DFT results

With r²SCAN, we obtain for Rh$_{2}$BaAsP [I4mm, tetragonal] a formation energy of -1.03 eV per atom. With AM05, we obtain for Pd$_{4}$AgAl$_{5}$ intermetallic [P4/mmm, tetragonal] a formation energy of -0.74 eV per atom. Calculations on HfTaMo$_{2}$C$_{4}$ (hafnium tantalum molybdenum carbide) [Cmmm, orthorhombic] with MS0 yield a formation energy of -0.21 eV per atom. Calculations on Ca$_{3}$GeO [Imma, orthorhombic] with LDA yield a formation energy of -1.81 eV per atom. Calculations on Cs2CaCd2Se4 [C2/m] with GGA-PBEsol yield a formation energy of -1.16 eV per atom. With GGA-PBEsol, we obtain for HfMo$_{3}$C$_{4}$ (hafnium molybdenum carbide) [Cmmm, orthorhombic] a formation energy of -0.21 eV per atom. With AM05, we obtain for Sc$_{2}$AgSn intermetallic [Fm$\bar{3}$m, cubic] a formation energy of -0.51 eV per atom. With N12, we obtain for VWP2 [Pmc21] a formation energy of -0.83 eV per atom. Calculations on Pb4SSe2Te [P4/mmm] with GGA-PBEsol yield a formation energy of -0.47 eV per atom. With HSE, we obtain for CaZnBi [I4/mmm] a formation energy of -0.45 eV per atom. With r²SCAN, we obtain for Al$_{3}$Ga$_{2}$P$_{2}$Sb$_{3}$ [R3m, rhombohedral] a formation energy of -0.34 eV per atom. With r²SCAN, we obtain for Cd2Hg2ZnS5 [R3m] a formation energy of -0.60 eV per atom. With GGA-PBEsol, we obtain for Sc2HfPt3 [Immm] a formation energy of -1.17 eV per atom. Calculations on BaSnBiTaO6 [Cm] with HSE yield a formation energy of -2.14 eV per atom. With PET-MAD-S 1.6 (machine-learned potential), we obtain for NbWTiC$_{3}$ (niobium tungsten titanium carbide) [Amm2, orthorhombic] a formation energy of -0.34 eV per atom. With optB88-vdW, we obtain for Ta2Nb2Pt [Cm] (remark: doubtful: it includes the strain energy of another functional's geometry) a formation energy of -0.22 eV per atom.